DFT results

According to PBE, GeS [#160] (-1% uniaxial strain along [0001]) has an energy relative to the unstrained cell of 0.174 meV/atom and a uniaxial stress, positive in tension of -0.192 GPa.

According to MACE-MPA-0 (machine-learned potential), Nb8C3N5 [Amm2] (+0.75% uniaxial strain along [010]) has an energy relative to the unstrained cell of 0.965 meV/atom and a uniaxial stress, positive in tension of 3.698 GPa.

At the MACE-MPA-0 (machine-learned potential) level, ZrO2 [P42/nmc] (+3% uniaxial strain along [110]) shows an energy relative to the unstrained cell of 12.38 meV/atom and a uniaxial stress, positive in tension of 11.20 GPa.

At the PBEsol level, Hf2Sn2SeS7 [#1] (+1.5% biaxial strain in the (001) plane, other dimensions held) shows an energy relative to the unstrained cell of 4.935 meV/atom and a mean in-plane stress, positive in tension of 2.634 GPa.

At the PET-OMAD-S+D3(BJ) (machine-learned potential) level, Ge3Si3N8 [Cc] (+1% biaxial strain in the (010) plane) shows an energy relative to the unstrained cell of 2.719 meV/atom and a mean in-plane stress, positive in tension of 3.780 GPa.

According to PBE, Si3C [R3m] (-1% uniaxial strain along [0001]) (remark: doubtful) has an energy relative to the unstrained cell of 0.957 meV/atom.

According to PBEsol, GeSi4C5 [#156] (+1% biaxial strain in the (0001) plane, other dimensions held) (remark: doubtful) has an energy relative to the unstrained cell of 3.884 meV/atom.

At the PBE+D3(BJ) level, Ga4TeSe2S [#156] (-3.6% biaxial strain in the (0001) plane, other dimensions held) shows an energy relative to the unstrained cell of 24.89 meV/atom and a mean in-plane stress, positive in tension of -4.811 GPa.

According to r²SCAN, Mg2Zn3O5 [#8] (-1.5% biaxial strain in the (001) plane, other dimensions held) has an energy relative to the unstrained cell of 5.498 meV/atom and a mean in-plane stress, positive in tension of -4.945 GPa.

At the EAM (force field) level, Co2Cu3Al2 [R3m] (+0.5% biaxial strain in the (0001) plane) shows an energy relative to the unstrained cell of 0.315 meV/atom and a mean in-plane stress, positive in tension of 0.784 GPa.

According to MACE-MPA-0 (machine-learned potential), Bi2MnFeO6 [#146] (+2% biaxial strain in the (0001) plane) has an energy relative to the unstrained cell of 14.89 meV/atom and a mean in-plane stress, positive in tension of 4.849 GPa.

At the SevenNet-0 (machine-learned potential) level, Sc2InAlO6 [R3] (+1% biaxial strain in the (0001) plane) shows an energy relative to the unstrained cell of 2.460 meV/atom and a mean in-plane stress, positive in tension of 3.460 GPa.

At the PBEsol level, ScGaN2 [P4/mmm] (+1% biaxial strain in the (100) plane, other dimensions held) shows an energy relative to the unstrained cell of 2.963 meV/atom and a mean in-plane stress, positive in tension of 4.979 GPa.

At the rigid-ion Morse (force field) level, SnGeO4 [#14] (+3% biaxial strain in the (001) plane) shows an energy relative to the unstrained cell of 25.19 meV/atom and a mean in-plane stress, positive in tension of 11.89 GPa.

According to PBE, orthorhombic LaLuO3 (+1.5% uniaxial strain along [010]) has an energy relative to the unstrained cell of 1.425 meV/atom and a uniaxial stress, positive in tension of 2.200 GPa.

At the MACE-MPA-0 (machine-learned potential) level, CsRbCl2 [#164] (+3% biaxial strain in the (0001) plane) shows an energy relative to the unstrained cell of 3.750 meV/atom and a mean in-plane stress, positive in tension of 0.481 GPa.

According to PBE, cubic BaZrO3 [Pm-3m] (+0.75% uniaxial strain along [001]) has an energy relative to the unstrained cell of 0.609 meV/atom and a uniaxial stress, positive in tension of 1.863 GPa.

According to MACE-MPA-0 (machine-learned potential), CrCo2Al [Fm-3m] (+0.5% biaxial strain in the (111) plane) has an energy relative to the unstrained cell of 0.674 meV/atom and a mean in-plane stress, positive in tension of 1.839 GPa.

At the revPBE level, rhombohedral BaTiO3 (+1% biaxial strain in the (0001) plane) shows an energy relative to the unstrained cell of 1.832 meV/atom and a mean in-plane stress, positive in tension of 2.280 GPa.

At the r²SCAN level, cinnabar HgTe (-0.5% biaxial strain in the (0001) plane) shows an energy relative to the unstrained cell of 0.126 meV/atom and a mean in-plane stress, positive in tension of -0.121 GPa.

According to PBE+D3(BJ), Ga3B3N5As [#156] (-1.6% biaxial strain in the (0001) plane) has an energy relative to the unstrained cell of 7.523 meV/atom and a mean in-plane stress, positive in tension of -7.575 GPa.

According to PBEsol, LaTaO4 [Cmc21] (+3.6% biaxial strain in the (001) plane, other dimensions held) has an energy relative to the unstrained cell of 30.61 meV/atom and a mean in-plane stress, positive in tension of 9.533 GPa.

According to PBE, H4NF [#186] (+2.25% shear strain between [1-100] and [0001]) has an energy relative to the unstrained cell of 0.085 meV/atom and a shear stress of 0.114 GPa.

According to PBEsol, monoclinic AlNbO4 (+5.4% shear strain between [001] and [010]) has an energy relative to the unstrained cell of 7.432 meV/atom and a shear stress of 3.771 GPa.